Simulation summary

V5Se8 (C2/m) was studied in r2SCAN meta-GGA, where its average V Bader charge equals 1.38 e and its average Se Bader charge equals -0.86 e.
LaSAt (R-3m) was studied in r²SCAN+rVV10, where its average La Bader charge equals 1.89 e, its average S Bader charge equals -1.26 e and its average At Bader charge equals -0.63 e.
In3Cu4Ca2 (Cmce) was studied in r2SCAN meta-GGA, where its average Ca Bader charge equals 1.35 e, its average Cu Bader charge equals -0.53 e and its average In Bader charge equals -0.19 e.
Within r2SCAN meta-GGA, TiZr2N3 (Immm) is found to have an average Zr Bader charge of 2.03 e, an average Ti Bader charge of 1.76 e and an average N Bader charge of -1.94 e.